Calculated properties

At the r²SCAN level, a (111)-oriented surface of cubic Fe<sub>3</sub>Si in Fm-3m (terminated by Fe over Si) shows a work function φ of 3.83 eV. According to r²SCAN, a (001)-oriented surface of orthorhombic TiIrP in Pnma (terminated by Ir over P) has a work function φ of 4.33 eV. According to r²SCAN, a (0001)-oriented surface of hexagonal CoNb<sub>3</sub>S<sub>6</sub> in P6<sub>3</sub>22 (terminated by Co over 3 S) has a work function φ of 3.58 eV. At the r2SCAN+rVV10 level, a (001)-oriented surface of orthorhombic Ba<sub>6</sub>BiSe<sub>4</sub> in Cmcm (terminated by Ba over Se and Ba) shows a work function φ of 2.34 eV. At the r²SCAN level, the (100) surface of Nb4CoP in P4/mcc (ending in half a plane of P over Nb) shows a work function φ of 4.20 eV. At the r²SCAN level, a (001)-oriented surface of tetragonal GdAg<sub>2</sub>Si<sub>2</sub> in I4/mmm (terminated by Si over Gd) shows a work function φ of 4.80 eV. At the r²SCAN level, a (11-21)-oriented surface of hexagonal Sc<sub>3</sub>PdPt<sub>2</sub>In<sub>3</sub> in P-62m (terminated by a half layer of Pd over 2 Pt) shows a work function φ of 3.97 eV. At the r²SCAN level, the (0001) surface of InP3 in R-3m (ending in In over 3 P) shows a work function φ of 5.31 eV.